- (0001)-oriented β-Si₃N₄ with 6.0 NH₂ and 6.0 NH surface species per nm², band of the rock of NH2 bonded to Si (one mode per cell) at the reacting site before the step N-H* + SiH3(NiPr2) → N-SiH3* + HNiPr2, computational cell 1.5 nm² in area: rev-vdW-DF2 (remark: not checked against measurements; less sure, as it couples to atoms that were held) surface-normal component of the infrared intensity per cell 0.1 km/mol
- alpha-cristobalite SiO₂ (101) surface carrying 4.9 × 10¹⁴ single silanols/cm², band of the Si-O stretch of O bonded to Hf and Si (mixed with the Hf-O stretch of O bonded to Hf and Si; one mode per cell) at the reacting site before the step Hf-O-H* + SiCl4 → Hf-O-SiCl3* + HCl (earlier: HfCl4 binds at O-H and loses Cl as HCl, then H2O replaces the grafted group's Cl with OH, releasing HCl (three times)), computational cell 1.6 nm² in area: PBEsol (remark: not checked against measurements; rough, from few k-points) infrared intensity per cell, sum of the two in-plane polarizations 33 km/mol
- Si(110) slab with H atoms on the remaining surface sites, band of the symmetric Ge-H stretch of GeH3 bonded to Si (one mode per cell) at the reacting site after the step GeH4(g) → GeH3* + H* (at two bonded surface atoms (bare Si and bare Si)), computational cell 1.3 nm² in area: r2SCAN+rVV10 (remark: not checked against measurements; this method's intensities are noisy on Si and Ge, and weak ones by twofold or more; the product may have lower forms) surface-normal component of the infrared intensity per cell 43 km/mol
- hydroxyl-covered monoclinic HfO₂(001) with 7.6 bridged OH groups per nm², band of the skeletal bend at OH bonded to two Hf (mixed with the antisymmetric Hf-O stretch of OH bonded to two Hf; bend of OH bonded to two Hf; one mode per cell) at the reacting site before the step O-H* + HfCl4 → O-HfCl3* + HCl, computational cell 1.1 nm² in area: PBEsol (remark: not checked against measurements; less sure, as it couples to atoms that were held) surface-normal component of the infrared intensity per cell 4.8 km/mol
- hydroxylated α-Al₂O₃(0001) (15.3 bridging OH/nm²), band of the bend of OH bonded to two Al (the 3rd highest in wavenumber of 3 such; one mode per cell) at the reacting site before the step O-H* + MoCl5 → O-MoCl4* + HCl, computational cell 1.4 nm² in area: PBEsol (remark: not checked against measurements; less sure, as it couples to atoms that were held) surface-normal component of the infrared intensity per cell 6.6 km/mol
- H-covered Ge(001)-2×1, with its top layer of Si, band of the twist of SiH2 bonded to two Ge (2 modes per cell) at the reacting site before the step H* + H* → H2(g) (with both atoms from the first of two neighbouring top atoms that aren't dimerised (SiH-H and SiH-H); each site atom also has an outer H), computational cell 2.6 nm² in area: PBEsol (remark: not checked against measurements) surface-normal component of the infrared intensity per cell 0.0 km/mol
- clean AlN(10-10), band of the scissor of NH2 bonded to Al and N (one mode per cell) at the reacting site after the step N2H4(g) → N2H3* + H* (at two bonded surface atoms (bare Al and bare N)), computational cell 1.2 nm² in area: PBEsol (remark: not checked against measurements; the product may have lower forms; rough, from few k-points) infrared intensity per cell, sum of the two in-plane polarizations 1.3 km/mol